When the gas-phase reaction BEt2 → BEt + Et is calculated with a collision-limit estimate on r2SCAN-D4//PBE0-D3(BJ) (remark: not checked against measurements), the common logarithm of an upper bound on the high-pressure-limit rate constant in s⁻¹ at 200 °C is -16.2, the common logarithm of an upper bound on the high-pressure-limit rate constant in s⁻¹ at 300 °C is -10.0 and the common logarithm of an upper bound on the high-pressure-limit rate constant in s⁻¹ at 400 °C is -5.7.

We ran a collision-limit estimate on r2SCAN-D4//PBE0-D3(BJ) on the gas-phase reaction Ir(acac)(chd) → Ir(chd) + acac (acac: acetylacetonato, chd: 1,3-cyclohexadiene) (remark: not checked against measurements) and found that its common logarithm of an upper bound on the high-pressure-limit rate constant in s⁻¹ at 200 °C is -32.9, its common logarithm of an upper bound on the high-pressure-limit rate constant in s⁻¹ at 300 °C is -23.4 and its common logarithm of an upper bound on the high-pressure-limit rate constant in s⁻¹ at 400 °C is -16.7.

When the gas-phase reaction SnF4(PH3) → SnF4 + PH3 is calculated with a collision-limit estimate on ωB97M(2)//PBE0-D3(BJ) (remark: not checked against measurements), the common logarithm of an upper bound on the high-pressure-limit rate constant in s⁻¹ at 200 °C is 11.0, the common logarithm of an upper bound on the high-pressure-limit rate constant in s⁻¹ at 300 °C is 12.0 and the common logarithm of an upper bound on the high-pressure-limit rate constant in s⁻¹ at 400 °C is 12.7.

When the gas-phase reaction WCl3(OiPr)3 → WCl2(OiPr)3 + Cl is calculated with a collision-limit estimate on ωB97M-V//PBE0-D3(BJ) (remark: not checked against measurements; the functionals disagree widely), the common logarithm of an upper bound on the high-pressure-limit rate constant in s⁻¹ at 200 °C is -13.1, the common logarithm of an upper bound on the high-pressure-limit rate constant in s⁻¹ at 300 °C is -7.8 and the common logarithm of an upper bound on the high-pressure-limit rate constant in s⁻¹ at 400 °C is -4.0.

We ran a collision-limit estimate on ωB97M(2)//PBE0-D3(BJ) on the gas-phase reaction TaCl4(OPh) → TaCl4 + OPh (remark: not checked against measurements) and found that its common logarithm of an upper bound on the high-pressure-limit rate constant in s⁻¹ at 200 °C is -16.3, its common logarithm of an upper bound on the high-pressure-limit rate constant in s⁻¹ at 300 °C is -10.0 and its common logarithm of an upper bound on the high-pressure-limit rate constant in s⁻¹ at 400 °C is -5.7.

We ran a collision-limit estimate on PBE0-D3(BJ) on the gas-phase reaction [InH2Cl]2 → 2 InH2Cl (remark: not checked against measurements) and found that its common logarithm of an upper bound on the high-pressure-limit rate constant in s⁻¹ at 200 °C is 3.8, its common logarithm of an upper bound on the high-pressure-limit rate constant in s⁻¹ at 300 °C is 6.3 and its common logarithm of an upper bound on the high-pressure-limit rate constant in s⁻¹ at 400 °C is 8.0.

When the gas-phase reaction AlCl2Br → AlClBr + Cl is calculated with a collision-limit estimate on PBE0-D3(BJ) (remark: not checked against measurements), the common logarithm of an upper bound on the high-pressure-limit rate constant in s⁻¹ at 200 °C is -34.2, the common logarithm of an upper bound on the high-pressure-limit rate constant in s⁻¹ at 300 °C is -25.3 and the common logarithm of an upper bound on the high-pressure-limit rate constant in s⁻¹ at 400 °C is -19.0.

We ran a collision-limit estimate on ωB97M-V//PBE0-D3(BJ) on the gas-phase reaction Sn(iBu)4 → Sn(iBu)3 + iBu (remark: not checked against measurements) and found that its common logarithm of an upper bound on the high-pressure-limit rate constant in s⁻¹ at 200 °C is -10.4, its common logarithm of an upper bound on the high-pressure-limit rate constant in s⁻¹ at 300 °C is -4.9 and its common logarithm of an upper bound on the high-pressure-limit rate constant in s⁻¹ at 400 °C is -1.0.